First-principles data

Calculations on PO₂ (P2₁/m, No. 11) with r²SCAN+rVV10 yield a calculated density of 2.79 g/cc, an E_hull (compound itself excluded from the hull) of 79 meV atom⁻¹ and a cohesive energy of the solid of 5.02 eV atom⁻¹. When PO2 (phase not stated) is measured, the density is 2.53 g/cm³.
With r²SCAN+rVV10, we obtain for GeSb2O7 (C2/c) a calculated density of 6.64 g/cc, an E_hull (compound itself excluded from the hull) of 29 meV atom⁻¹ and a cohesive energy of the solid of 4.55 eV atom⁻¹.
Calculations on RhSiSe₃Cl (P2₁/m, No. 11) with r²SCAN+rVV10 yield a calculated density of 4.68 g/cc, an E_hull (compound itself excluded from the hull) of 57 meV atom⁻¹ and a cohesive energy of the solid of 4.02 eV atom⁻¹.
Calculations on Cs2InBi (I41cd) with r²SCAN+rVV10 yield a calculated density of 5.28 g/cc, an E_hull (compound itself excluded from the hull) of 81 meV atom⁻¹ and a cohesive energy of the solid of 2.12 eV atom⁻¹.
Calculations on ScGa₃O₃ (P2₁/m, No. 11) with r2SCAN meta-GGA yield a calculated density of 5.29 g/cc, an E_hull (compound itself excluded from the hull) of 193 meV atom⁻¹, a cohesive energy of the solid of 4.95 eV atom⁻¹ and an electronic DOS g(EF) of 0.12 per eV per atom.
Calculations on Mn5GaSe8 (F-43m) with r2SCAN meta-GGA yield a calculated density of 5.22 g/cc, an E_hull (compound itself excluded from the hull) of 32 meV atom⁻¹, a cohesive energy of the solid of 3.59 eV atom⁻¹ and an electronic DOS g(EF) of 0.32 per eV per atom.
With r²SCAN+rVV10, we obtain for MoCoPd₃P₅ (Pmn2₁, No. 31) a calculated density of 7.09 g/cc, an E_hull (compound itself excluded from the hull) of 176 meV atom⁻¹, a cohesive energy of the solid of 4.59 eV atom⁻¹ and an electronic DOS g(EF) of 0.45 per eV per atom.
With r²SCAN+U, we obtain for Cr₂O₃(PO₄) (P1, No. 1) a calculated density of 3.01 g/cc and an E_hull (compound itself excluded from the hull) of 22 meV atom⁻¹.
With r2SCAN meta-GGA, we obtain for NiAs-type NiTe a calculated density of 8.36 g/cc, an E_hull (compound itself excluded from the hull) of 46 meV atom⁻¹, a cohesive energy of the solid of 3.61 eV atom⁻¹ and an electronic DOS g(EF) of 0.62 per eV per atom. Experiment gives NiTe (P63/mmc) a density of 8.5 g/cm³ (NiAs type, X-ray density, X-ray powder diffraction) and a cohesive energy of 660 kJ/mol (heats of formation).
With r2SCAN meta-GGA, we obtain for Fe₂AlSe₄ (P3̄m1, No. 164) a calculated density of 4.68 g/cc, an E_hull (compound itself excluded from the hull) of 75 meV atom⁻¹, a cohesive energy of the solid of 3.85 eV atom⁻¹ and an electronic DOS g(EF) of 0.21 per eV per atom.
With r2SCAN meta-GGA, we obtain for Fe2Ni2Ir (P21/m) a calculated density of 11.47 g/cc, an E_hull (compound itself excluded from the hull) of 74 meV atom⁻¹, a cohesive energy of the solid of 5.24 eV atom⁻¹ and an electronic DOS g(EF) of 0.61 per eV per atom.
With r²SCAN+rVV10, we obtain for VCu₂Bi (Pmm2, No. 25) a calculated density of 9.48 g/cc, an E_hull (compound itself excluded from the hull) of 39 meV atom⁻¹, a cohesive energy of the solid of 3.91 eV atom⁻¹ and an electronic DOS g(EF) of 0.38 per eV per atom.